Computed values

crystal & theory & remark & unrelaxed interfacial cleavage energy [J/m2] & interlayer distance [Å] & work function Φ of the contact [eV] & ΔE_vac on adding the sheet [eV] \\
\hline
monolayer MoSi2N4 on Ti(10-11) & r2SCAN+rVV10 & - & 0.936 & 2.208 & 4.157 & -0.735 \\
SnS monolayer/NbS2 & r2SCAN+rVV10 & - & 0.483 & 2.848 & 6.278 & -1.292 \\
Bi2Se3 monolayer/TiS2 & r2SCAN+rVV10 & - & 0.250 & 3.248 & 6.004 & -0.213 \\
monolayer BiOI on Ti3C2Cl2 & r2SCAN+rVV10 & - & 0.230 & 3.486 & 4.519 & 0.140 \\
HfSe2 monolayer/NiTe2 & r2SCAN+rVV10 & - & 0.296 & 3.344 & 4.648 & 0.351 \\
ZrSe3 monolayer/Ir(111) & r2SCAN+rVV10 & the sheet didn't stay whole & 1.881 & 2.407 & 5.614 & -0.704 \\
MoSe2 monolayer/Sc(10-10) & r2SCAN+rVV10 & the sheet didn't stay whole & 3.742 & 1.64 & 3.674 & 1.061 \\
Bi2Te3 monolayer/RuO2(110) & r2SCAN+rVV10 & - & 0.539 & 2.021 & 5.496 & -0.781 \\
HfS2 monolayer/IrO2(110) & r2SCAN+rVV10 & - & 0.381 & 2.313 & 6.006 & -0.166 \\
PbI2 monolayer/Hf(0001) & r2SCAN+rVV10 & the sheet didn't stay whole & 2.884 & 2.374 & 4.624 & 0.346 \\